lakargiite (CaZrO3); DFT-r2SCAN; hole effective mass in the Fröhlich model: 1.7 mₑ; electron effective mass in the Fröhlich model: 0.94 mₑ
Cd4TeSe3 (Pmm2); DFT-r2SCAN; hole effective mass in the Fröhlich model: 0.55 mₑ; electron effective mass in the Fröhlich model: 0.092 mₑ
chalcopyrite ZnGeAs2; DFT-r2SCAN; hole effective mass in the Fröhlich model: 0.22 mₑ; electron effective mass in the Fröhlich model: 0.042 mₑ